Computed values

RaCuB2O5 (C2), neutral B vacancy, 27-atom cell by HSE -> calculated energy gap between occupied and unoccupied states 1.956 eV, net spin magnetisation per cell 4 μB, highest spin magnetic moment among all atomic sites 0.794 μB
Mg3MoO6 (R3), neutral Mo vacancy, 70-atom cell by DFT-LDA -> calculated largest gap near E$_{F}$ 1.697 eV, calculated energy gap between occupied and unoccupied states 0.112 eV
AgBiSF$_{2}$ (Cmcm), (100) surface, slab thickness = 7.6 Å by r²SCAN -> E$_{vac}$ − E$_{CBM}$ 3.3 eV
Pt$_{2}$Bi$_{3}$Te (P$\bar{3}$), Se$_\text{Te}$, 1 out of 6 by AM05 (remark: doubtful: it includes the strain energy of another functional's geometry) -> substitution energy 0.1 eV
Sc$_{7}$TaAg$_{4}$Zn$_{4}$ (I4/mmm), near configuration by r2SCAN+SOC -> density of states N(E) averaged over approximately E$_{F}$ ± 0.4 eV 0.786 states/eV per atom
Hf$_{3}$Ti$_{3}$Ge$_{2}$Si (P$\bar{6}$2m), (10$\bar{1}$0) surface, slab thickness = 12.1 Å by optB88-vdW -> vacuum work function 3.9 eV
Bi$_{2}$O$_{2}$Se (C2/c), (100) surface, slab thickness = 16.5 Å by r2SCAN+D4 -> calculated E$_{g}$^dir 1.746 eV
AuCu3-type UPb3 (Pm-3m), (111) surface, 10.9 Å film by PBEsol+SOC (remark: not the ground state; doubtful) -> surface energy σ 0.6 J/m²